Simulation summary

Compound & Symmetry & System & Functional & Remark & Result \\
\hline
MgTa$_6$S$_3$ & I4/mmm, tetragonal & face: (0 0 1) & r2SCAN+rVV10 & - & mean specific surface energy of the Wulff polyhedron 0.70 J/m^2; percentage of total facet area from the dominant form in the equilibrium morphology 73 %; flatness of the equilibrium crystal shape 5.54; particle elongation (Gibbs–Wulff construction) 1; Wulff shape sphericity Ψ 0.59; E$_f$ of a 5 nm nanoparticle -0.518 eV per atom \\
AcHf$_2$NbN$_4$ & R-3m, rhombohedral & - & r²SCAN & - & mean specific surface energy of the Wulff polyhedron 1.14 J/m^2; flatness of the equilibrium crystal shape 1.17; particle elongation (Gibbs–Wulff construction) 1; Wulff shape sphericity Ψ 0.87; E$_f$ of a 5 nm nanoparticle -1.396 eV per atom \\
Co$_6$Ni$_5$Te$_2$ & P4mm, tetragonal & - & r²SCAN & - & mean specific surface energy of the Wulff polyhedron 0.44 J/m^2; percentage of total facet area from the dominant form in the equilibrium morphology 82 %; flatness of the equilibrium crystal shape 8.21; particle elongation (Gibbs–Wulff construction) 1 \\
La2Sc2O5 & Imma & - & r²SCAN & - & mean specific surface energy of the Wulff polyhedron 1.08 J/m^2; E$_f$ of a 5 nm nanoparticle -3.340 eV per atom; Wulff shape sphericity Ψ 0.94 \\
Ca$_2$Fe$_2$O$_5$ & R-3m, rhombohedral & - & r2SCAN+U & - & mean specific surface energy of the Wulff polyhedron 0.72 J/m^2; percentage of total facet area from the dominant form in the equilibrium morphology 70 %; flatness of the equilibrium crystal shape 1.27; particle elongation (Gibbs–Wulff construction) 1; Wulff shape sphericity Ψ 0.84; E$_f$ of a 5 nm nanoparticle -2.292 eV per atom \\
M-Nb$_2$O$_5$ & I4/mmm, tetragonal & - & r²SCAN & - & mean specific surface energy of the Wulff polyhedron 0.62 J/m^2; percentage of total facet area from the dominant form in the equilibrium morphology 78 %; flatness of the equilibrium crystal shape 1; particle elongation (Gibbs–Wulff construction) 1.87; Wulff shape sphericity Ψ 0.79; E$_f$ of a 5 nm nanoparticle -2.791 eV per atom \\
KClF & I4/mmm, tetragonal & - & r²SCAN & - & mean specific surface energy of the Wulff polyhedron 0.18 J/m^2; percentage of total facet area from the dominant form in the equilibrium morphology 50 %; flatness of the equilibrium crystal shape 1; particle elongation (Gibbs–Wulff construction) 1.32; Wulff shape sphericity Ψ 0.86; E$_f$ of a 5 nm nanoparticle -1.982 eV per atom \\
K$_2$MgSnSe$_4$ & I-42m, tetragonal & - & r2SCAN+rVV10 & - & mean specific surface energy of the Wulff polyhedron 0.42 J/m^2; percentage of total facet area from the dominant form in the equilibrium morphology 40 %; flatness of the equilibrium crystal shape 1; particle elongation (Gibbs–Wulff construction) 2.07; Wulff shape sphericity Ψ 0.88; E$_f$ of a 5 nm nanoparticle -1.081 eV per atom \\
KSc$_5$Ir$_4$Au$_2$ & P4/mmm, tetragonal & - & GGA-PBEsol & - & mean specific surface energy of the Wulff polyhedron 0.57 J/m^2; percentage of total facet area from the dominant form in the equilibrium morphology 73 %; flatness of the equilibrium crystal shape 5.33; particle elongation (Gibbs–Wulff construction) 1; Wulff shape sphericity Ψ 0.59; E$_f$ of a 5 nm nanoparticle -0.694 eV per atom \\
Hf$_6$SnO$_{13}$ & P-1, triclinic & - & r²SCAN & - & mean specific surface energy of the Wulff polyhedron 0.53 J/m^2; percentage of total facet area from the dominant form in the equilibrium morphology 71 %; flatness of the equilibrium crystal shape 4.91; particle elongation (Gibbs–Wulff construction) 1.12; Wulff shape sphericity Ψ 0.60; E$_f$ of a 5 nm nanoparticle -3.428 eV per atom \\
CsTb$_7$Ni$_4$Cu$_{12}$Si$_{14}$Bi$_2$ & P4/mmm, tetragonal & - & r²SCAN & - & mean specific surface energy of the Wulff polyhedron 0.58 J/m^2; percentage of total facet area from the dominant form in the equilibrium morphology 74 %; flatness of the equilibrium crystal shape 5.36; particle elongation (Gibbs–Wulff construction) 1; Wulff shape sphericity Ψ 0.60; E$_f$ of a 5 nm nanoparticle -0.511 eV per atom \\
La$_2$OTe$_2$ & Ibam, orthorhombic & - & r²SCAN & - & mean specific surface energy of the Wulff polyhedron 0.51 J/m^2; percentage of total facet area from the dominant form in the equilibrium morphology 25 %; flatness of the equilibrium crystal shape 1.2; particle elongation (Gibbs–Wulff construction) 1.19; Wulff shape sphericity Ψ 0.92; E$_f$ of a 5 nm nanoparticle -2.429 eV per atom \\
Ta$_2$W$_9$Sn & I4/mmm, tetragonal & - & r²SCAN & - & mean specific surface energy of the Wulff polyhedron 1.69 J/m^2; percentage of total facet area from the dominant form in the equilibrium morphology 63 %; flatness of the equilibrium crystal shape 3.36; particle elongation (Gibbs–Wulff construction) 1; Wulff shape sphericity Ψ 0.71; E$_f$ of a 5 nm nanoparticle 0.279 eV per atom \\
NaTi$_4$W$_{18}$Bi$_4$ & P4/mmm, tetragonal & - & r²SCAN & - & mean specific surface energy of the Wulff polyhedron 0.65 J/m^2; percentage of total facet area from the dominant form in the equilibrium morphology 79 %; flatness of the equilibrium crystal shape 7.27; particle elongation (Gibbs–Wulff construction) 1; Wulff shape sphericity Ψ 0.51; E$_f$ of a 5 nm nanoparticle 0.126 eV per atom \\
Bi3InS6 & Ia-3 & - & r2SCAN+rVV10 & - & mean specific surface energy of the Wulff polyhedron 0.40 J/m^2; flatness of the equilibrium crystal shape 1; particle elongation (Gibbs–Wulff construction) 1; Wulff shape sphericity Ψ 0.94; E$_f$ of a 5 nm nanoparticle -0.392 eV per atom \\
Cu3In & Pm-3m & - & r²SCAN & - & mean specific surface energy of the Wulff polyhedron 1.06 J/m^2; percentage of total facet area from the dominant form in the equilibrium morphology 61 %; flatness of the equilibrium crystal shape 1; particle elongation (Gibbs–Wulff construction) 1; Wulff shape sphericity Ψ 0.93; E$_f$ of a 5 nm nanoparticle 0.138 eV per atom \\
Nb2N3 & P-4m2 & - & r²SCAN & - & mean specific surface energy of the Wulff polyhedron 1.69 J/m^2; percentage of total facet area from the dominant form in the equilibrium morphology 34 %; flatness of the equilibrium crystal shape 1.12; particle elongation (Gibbs–Wulff construction) 1; Wulff shape sphericity Ψ 0.94; E$_f$ of a 5 nm nanoparticle -0.976 eV per atom \\
Cu3SbS3 & P213 & - & r2SCAN+rVV10 & with most of the surface rearranged & mean specific surface energy of the Wulff polyhedron 0.38 J/m^2; flatness of the equilibrium crystal shape 1; particle elongation (Gibbs–Wulff construction) 1; Wulff shape sphericity Ψ 0.92; E$_f$ of a 5 nm nanoparticle -0.144 eV per atom \\
PbS & P-6m2, hexagonal & - & rev-vdW-DF2 & - & mean specific surface energy of the Wulff polyhedron 0.44 J/m^2; flatness of the equilibrium crystal shape 1; particle elongation (Gibbs–Wulff construction) 1.08; Wulff shape sphericity Ψ 0.97; E$_f$ of a 5 nm nanoparticle -0.461 eV per atom \\
Sc$_2$ZrCd$_2$B$_4$ & P-3m1, trigonal & - & r²SCAN & - & mean specific surface energy of the Wulff polyhedron 1.34 J/m^2; percentage of total facet area from the dominant form in the equilibrium morphology 44 %; flatness of the equilibrium crystal shape 2.17; particle elongation (Gibbs–Wulff construction) 1; Wulff shape sphericity Ψ 0.85; E$_f$ of a 5 nm nanoparticle -0.540 eV per atom \\
B3 BeTe & - & - & r2SCAN+rVV10 & - & mean specific surface energy of the Wulff polyhedron 0.59 J/m^2; flatness of the equilibrium crystal shape 1; particle elongation (Gibbs–Wulff construction) 1; Wulff shape sphericity Ψ 0.90; E$_f$ of a 5 nm nanoparticle -0.352 eV per atom \\
ordered Cs$_{0.5}$Rb$_{0.5}$Ni$_9$In$_8$Sb$_2$ & R3m, rhombohedral & - & r2SCAN+rVV10 & - & mean specific surface energy of the Wulff polyhedron 0.31 J/m^2; percentage of total facet area from the dominant form in the equilibrium morphology 83 %; flatness of the equilibrium crystal shape 8.62; particle elongation (Gibbs–Wulff construction) 1; Wulff shape sphericity Ψ 0.47 \\
BaAuC$_6$ & Pmm2, orthorhombic & - & r2SCAN+rVV10 & - & mean specific surface energy of the Wulff polyhedron 0.67 J/m^2; percentage of total facet area from the dominant form in the equilibrium morphology 75 %; flatness of the equilibrium crystal shape 7.29; particle elongation (Gibbs–Wulff construction) 1.08; Wulff shape sphericity Ψ 0.51; E$_f$ of a 5 nm nanoparticle -0.045 eV per atom \\
SrCuSF & P4/nmm, tetragonal & - & r²SCAN & - & mean specific surface energy of the Wulff polyhedron 0.58 J/m^2; percentage of total facet area from the dominant form in the equilibrium morphology 79 %; flatness of the equilibrium crystal shape 1.17; particle elongation (Gibbs–Wulff construction) 1; Wulff shape sphericity Ψ 0.90; E$_f$ of a 5 nm nanoparticle -2.233 eV per atom \\
Ba$_2$WRe$_2$O$_{12}$ & C2/c, monoclinic & - & r²SCAN & with most of the surface rearranged & mean specific surface energy of the Wulff polyhedron 0.29 J/m^2; percentage of total facet area from the dominant form in the equilibrium morphology 39 %; flatness of the equilibrium crystal shape 1.23; particle elongation (Gibbs–Wulff construction) 1; Wulff shape sphericity Ψ 0.90; E$_f$ of a 5 nm nanoparticle -2.371 eV per atom \\
rhombohedral LaAlO$_3$ & - & face: (0 1 2) & GGA-PBEsol & - & mean specific surface energy of the Wulff polyhedron 1.46 J/m^2; percentage of total facet area from the dominant form in the equilibrium morphology 34 %; flatness of the equilibrium crystal shape 1; particle elongation (Gibbs–Wulff construction) 1; Wulff shape sphericity Ψ 0.95; E$_f$ of a 5 nm nanoparticle -3.275 eV per atom \\
KLa$_6$Hf$_{10}$Se$_6$S$_{20}$ & C2/m, monoclinic & - & r²SCAN & - & mean specific surface energy of the Wulff polyhedron 0.24 J/m^2; percentage of total facet area from the dominant form in the equilibrium morphology 75 %; flatness of the equilibrium crystal shape 5.43; particle elongation (Gibbs–Wulff construction) 1.1; Wulff shape sphericity Ψ 0.57; E$_f$ of a 5 nm nanoparticle -1.935 eV per atom \\
Sc$_3$B$_4$Cl & P-6m2, hexagonal & - & r²SCAN & - & mean specific surface energy of the Wulff polyhedron 1.08 J/m^2; percentage of total facet area from the dominant form in the equilibrium morphology 58 %; flatness of the equilibrium crystal shape 3.1; particle elongation (Gibbs–Wulff construction) 1; Wulff shape sphericity Ψ 0.76; E$_f$ of a 5 nm nanoparticle -0.960 eV per atom \\
CsTb$_7$Ni$_4$Cu$_{12}$Si$_{14}$Sb$_2$ & P4/mmm, tetragonal & - & r²SCAN & - & mean specific surface energy of the Wulff polyhedron 0.62 J/m^2; percentage of total facet area from the dominant form in the equilibrium morphology 73 %; flatness of the equilibrium crystal shape 5.08; particle elongation (Gibbs–Wulff construction) 1; Wulff shape sphericity Ψ 0.61; E$_f$ of a 5 nm nanoparticle -0.523 eV per atom \\
cubic double perovskite Sr$_2$AlTaO$_6$ & - & - & r²SCAN & with most of the surface rearranged & mean specific surface energy of the Wulff polyhedron 1.47 J/m^2; flatness of the equilibrium crystal shape 1; particle elongation (Gibbs–Wulff construction) 1; Wulff shape sphericity Ψ 0.96; E$_f$ of a 5 nm nanoparticle -3.237 eV per atom \\
CsGaSe$_3$ & P2$_1$/c, monoclinic & - & r2SCAN+rVV10 & - & mean specific surface energy of the Wulff polyhedron 0.25 J/m^2; percentage of total facet area from the dominant form in the equilibrium morphology 46 %; flatness of the equilibrium crystal shape 1.07; particle elongation (Gibbs–Wulff construction) 2.43; Wulff shape sphericity Ψ 0.84; E$_f$ of a 5 nm nanoparticle -0.869 eV per atom \\
Cu$_6$WSiSe$_8$ & F-43m, cubic & - & r2SCAN+rVV10 & - & mean specific surface energy of the Wulff polyhedron 0.46 J/m^2; flatness of the equilibrium crystal shape 1; particle elongation (Gibbs–Wulff construction) 1; Wulff shape sphericity Ψ 0.90; E$_f$ of a 5 nm nanoparticle -0.274 eV per atom \\